{"compound": "clean (100) facet of the cubic polymorph of TaN (distorted structure)", "system": "surface N atom (bonded to 5 Ta, and to Mo of the adsorbate; 0.6 Å below the adsorbate-free surface's top heavy atom) beside intact adsorbed MoO2Cl2, at a coverage of 0.65/nm²", "method": "PBEsol ΔSCF on r²SCAN+rVV10 geometries", "remark": "its lab check passed, but had no case like this; the thin slab distorts; the surface is metastable, as it has a lower form; the slab is probably too thin, so it may be 0.4 eV off", "N 1s BE (vs. E_F, one-point calibration to experiment) [eV]": 398.24, "N 1s BE shift from the substrate signal [eV]": -0.39}
{"compound": "pristine (0001) facet of Co", "system": "ordered monolayer of the thiol C8H18S (R-SH → RS* + ½ H2, R = octyl), packing density 5.44 molecules/nm², 2 per supercell", "method": "rev-vdW-DF2", "remark": "this kind of calculation missed its lab check; such tilts were far too large", "average tilt of the tails away from the perpendicular to the surface [deg]": 23}
{"compound": "rhodium atom replacing aluminum at the Σ3 [1-10](112) symmetric tilt grain boundary in RhAl of CsCl type", "system": "areal concentration: one antisite defect in every 0.87 nm²", "method": "GGA-PBEsol", "remark": "not checked against measurements", "ΔE_seg for the lowest-energy segregation site, bulk RhAl substitutional reference (negative = attractive) [eV]": -0.91}
{"compound": "reaction Ru(cymene)(chd)(g) + 5/2 CH3OH(g) → Ru(s) + 8 C2H4(g) + 5/2 CO(g)", "system": "chd: 1,3-cyclohexadiene, cymene: p-cymene", "method": "r²SCAN+rVV10//rev-vdW-DF2", "remark": "this method missed its lab check, putting depositions too far uphill", "electronic contribution to the reaction energy [eV]": 7.54, "reaction free energy ΔG(T = 200 °C, p_i = 1 bar for each gas) [eV]": 1.22, "reaction free energy ΔG(T = 300 °C, p_i = 1 bar for each gas) [eV]": 0.06, "reaction free energy ΔG(T = 400 °C, p_i = 1 bar for each gas) [eV]": -1.10}